crystal; symmetry; case; theory; remark; result
cubic NbC; Fm-3m; interstitial F, F kicks out one C and occupies its site, F2 partial pressure of 1 bar, neglecting compound formation; r2SCAN meta-GGA; "not checked against measurements; the defect's cell may have distorted, which slightly raises its energy"; "log₁₀ c_eq (dissolved F atoms per host atom, T = 100 °C) -20.2; log₁₀ c_eq (dissolved F atoms per host atom, T = 400 °C) -12.4; log₁₀ c_eq (dissolved F atoms per host atom, T = 800 °C) -8.7"
gaseous MoCl3(OEt); -; name: trichloro(ethoxo)molybdenum; binary-encounter-Bethe (BEB) theory on G0W0 levels//ωB97X-D3(BJ); not checked against measurements; "maximum total electron ionization cross section σ_max 22.5 Å²; peak position of the electron-impact ionization cross section 73 eV"
bare β-Ga2O3(010); -; "Al atom (in C4H10Al; bonded to 2 C, and to 2 O of the surface) of reacted AlEt3 (split into C4H10Al (on Ga and O) and C2H5 (on Ga)), coverage 0.73 per nm²"; r²SCAN ΔSCF on r²SCAN+rVV10 geometries; "its lab check passed, but had no case like this; the surface is metastable, as it has a lower form; its calibration, in a metal, may not carry over; other products may be lower"; Al 2p3/2 binding energy (referenced to the vacuum level of the adsorbate-free surface, calibrated to one measured line) 79.92 eV
the reaction Ta(CH3)3Cl2* → Ta(CH3)2Cl2* + CH3* on Al-terminated Al3Ta(110) precovered with 7.2 CH3 per nm²; -; 1.4 nm² cell; harmonic transition-state theory on optB88-vdW//rev-vdW-DF2; "the same calculation in rev-vdW-DF2 missed its lab check on clean surfaces' barriers; the layer has a lower arrangement that the search missed; the barrier may be too high, as the path starts above the reactants' lowest state; the layer rearranges into a higher form than its reference, and a lower one may exist; a lower path may have been missed; only an estimate, as no saddle converged; may be too fast, as any rise to the separated fragments isn't counted; DFT didn't follow the whole path"; "log10 k_f(200 °C) in s⁻¹ -2.0; log10 k_f(300 °C) in s⁻¹ 0.6; log10 k_f(400 °C) in s⁻¹ 2.4; log₁₀ of the reaction probability per gas-surface collision at 300 °C, without blocking by the layer -12.8"